Task: estimate the optPBE-vdW result for neutral Ge on the Pd site (site 2 of 4) in Zr2Pd9Ge (P4/mmm, tetragonal) (24-atom cell).
Answer: mean density of states in a window of roughly ±0.4 eV centred on E_F 0.518 states/eV per atom

Task: estimate the DFT (r2SCAN) result for Ta-site Cu in 2H-tantalum(IV) selenide (P63/mmc, hexagonal) (1 in 8).
Answer: mean density of states in a window of roughly ±0.4 eV centred on E_F 0.466 states/eV per atom

Q: What does mBEEF give for WPt9Cu2 (P4/mmm, tetragonal)?
A: The mean density of states in a window of roughly ±0.4 eV centred on E_F is 0.862 states/eV per atom.

Task: estimate the vdW-DF result for SrPtAl2Si (I4mm, tetragonal).
Answer: mean density of states in a window of roughly ±0.4 eV centred on E_F 0.343 states/eV per atom

Q: What does r2SCAN+D3(BJ)-ATM+SOC give for Si-site As (site 1 of 5) in VMo4Si10 (I4/mmm, tetragonal) (5% As)?
A: The mean density of states in a window of roughly ±0.4 eV centred on E_F is 0.166 states/eV per atom.

Q: What does optB88-vdW give for N-site Br (site 1 of 2) in β-tantalum heminitride (1 in 9)?
A: The mean density of states in a window of roughly ±0.4 eV centred on E_F is 0.536 states/eV per atom.

Q: What does vdW-DF2 give for ScTi7In2C4P2 (Aem2) (far pair)?
A: The mean density of states in a window of roughly ±0.4 eV centred on E_F is 0.533 states/eV per atom.

Task: estimate the DFT (r2SCAN) result for a neutral Mn vacancy defect in MgMnSn4 (Fmmm, orthorhombic) (24-atom cell).
Answer: mean density of states in a window of roughly ±0.4 eV centred on E_F 0.483 states/eV per atom, spin polarisation of the electronic states near the Fermi level -3.03 %, net spin magnetisation per cell 3.129 Bohr magnetons and largest on-site spin moment 3.725 Bohr magnetons

Q: What does DFT (LDA) give for a neutral Bi interstitial in Ru2BiO6 (P-31m) (27-atom cell)?
A: The mean density of states in a window of roughly ±0.4 eV centred on E_F is 0.678 states/eV per atom.

Task: estimate the DFT (PBEsol) result for Li substituting for Si (site 2 of 3) in Mg9Si5 (P63/m) (1 in 10).
Answer: mean density of states in a window of roughly ±0.4 eV centred on E_F 0.251 states/eV per atom

Q: What does hybrid DFT (HSE06) give for a neutral Si vacancy defect in Ti3Cr2Si3 (P63/mcm, hexagonal) (32-atom cell) (remark: doubtful: the average over energy may be far from the value at the Fermi level itself, and can even change the other way)?
A: The mean density of states in a window of roughly ±0.4 eV centred on E_F is 0.459 states/eV per atom.

Task: estimate the DFT (r2SCAN) result for Zn-site In in HfPd9Zn2 (P4/mmm, tetragonal) (1 in 4).
Answer: mean density of states in a window of roughly ±0.4 eV centred on E_F 0.708 states/eV per atom

Q: What does DFT (r2SCAN) give for Hf substituting for Sc (site 1 of 2) in CaSc4Se5 (C2/m) (1 in 12)?
A: The mean density of states in a window of roughly ±0.4 eV centred on E_F is 0.466 states/eV per atom.

Task: estimate the DFT (r2SCAN) result for Ag2Zn7 (P-31m).
Answer: mean density of states in a window of roughly ±0.4 eV centred on E_F 0.276 states/eV per atom

Q: What does mBEEF give for Sn-site Mg in NiAs-type SnCu (P63/mmc, hexagonal) (1 in 16)?
A: The mean density of states in a window of roughly ±0.4 eV centred on E_F is 0.317 states/eV per atom.

Task: estimate the HISS result for a neutral Ta vacancy defect in TaNbRu4Co2 (P4/mmm, tetragonal) (32-atom cell).
Answer: mean density of states in a window of roughly ±0.4 eV centred on E_F 0.781 states/eV per atom

Task: estimate the hybrid DFT (HSE06) result for a neutral Ge vacancy defect (next to 6 Co and 3 Mn) in MnCoGe (P31m, trigonal) (27-atom cell).
Answer: mean density of states in a window of roughly ±0.4 eV centred on E_F 0.181 states/eV per atom, spin polarisation of the electronic states near the Fermi level 45.10 %, net spin magnetisation per cell 46 Bohr magnetons and largest on-site spin moment 3.859 Bohr magnetons

Q: What does hybrid DFT (HSE06) give for Ga-site Pb in RhCoZnGa (F-43m, cubic) (1 in 8)?
A: The mean density of states in a window of roughly ±0.4 eV centred on E_F is 0.275 states/eV per atom.

Q: What does DFT (r2SCAN) give for Mo-site W (14-fold site) in Mo5Cr4 (I4/mmm, tetragonal) (10% W)?
A: The mean density of states in a window of roughly ±0.4 eV centred on E_F is 0.683 states/eV per atom.

Q: What does BEEF-vdW give for Ge-site Zn in SrCo2GeP (I4mm, tetragonal) (1 in 5)?
A: The mean density of states in a window of roughly ±0.4 eV centred on E_F is 0.593 states/eV per atom.

Task: estimate the MS0 result for neutral interstitial C in Nb3Ru (Fm-3m, cubic) (32-atom cell).
Answer: mean density of states in a window of roughly ±0.4 eV centred on E_F 0.583 states/eV per atom

Q: What does hybrid DFT (HSE06) give for Sr4Zn3Ge (Pmm2, orthorhombic)?
A: The mean density of states in a window of roughly ±0.4 eV centred on E_F is 0.581 states/eV per atom.

Task: estimate the DFT (PBEsol) result for B1 lanthanum monotelluride.
Answer: mean density of states in a window of roughly ±0.4 eV centred on E_F 0.655 states/eV per atom

Task: estimate the DFT (PBEsol) result for neutral Ti on the Nb site in Ti2NbAl3 (Cmmm, orthorhombic) (36-atom cell).
Answer: mean density of states in a window of roughly ±0.4 eV centred on E_F 0.735 states/eV per atom

Task: estimate the DFT (r2SCAN) result for a neutral N-on-As antisite in B3NPAs (Cm) (24-atom cell).
Answer: mean density of states in a window of roughly ±0.4 eV centred on E_F 0.069 states/eV per atom

Q: What does DFT (PBEsol) give for Ni-site Co (site 3 of 5) in SrLaNi10 (Pmmm, orthorhombic) (1 in 20)?
A: The mean density of states in a window of roughly ±0.4 eV centred on E_F is 1.327 states/eV per atom, the spin polarisation of the electronic states near the Fermi level is -37.17 %, the net spin magnetisation per cell is 7.96 Bohr magnetons and the largest on-site spin moment is 1.496 Bohr magnetons.

Task: estimate the AM05 result for Hf-site La (13-fold site) in Hf5Te4 (I4/m, tetragonal) (10% La).
Answer: mean density of states in a window of roughly ±0.4 eV centred on E_F 0.686 states/eV per atom

Q: What does vdW-DF2 give for Y-site Zr in YCu3Al2 (Cmcm, orthorhombic) (1 in 4)?
A: The mean density of states in a window of roughly ±0.4 eV centred on E_F is 0.462 states/eV per atom.

Q: What does DFT (r2SCAN) give for a neutral Ga vacancy defect in Hf5Ga2N3 (R-3m, rhombohedral) (40-atom cell)?
A: The mean density of states in a window of roughly ±0.4 eV centred on E_F is 0.381 states/eV per atom.

Q: What does rVV10 give for ZrIBr2 (Cmcm, orthorhombic)?
A: The mean density of states in a window of roughly ±0.4 eV centred on E_F is 0.652 states/eV per atom.

Q: What does BEEF-vdW give for Bi substituting for Sn (next to 1 S and 5 Se) in VSnS2Se2 (Pm) (25% Bi)?
A: The mean density of states in a window of roughly ±0.4 eV centred on E_F is 0.512 states/eV per atom, the spin polarisation of the electronic states near the Fermi level is 39.54 %, the net spin magnetisation per cell is 2.361 Bohr magnetons and the largest on-site spin moment is 0.783 Bohr magnetons.

Task: estimate the DFT (PBEsol) result for a neutral Bi vacancy defect in BaAgBi (P-6m2, hexagonal) (24-atom cell).
Answer: mean density of states in a window of roughly ±0.4 eV centred on E_F 0.359 states/eV per atom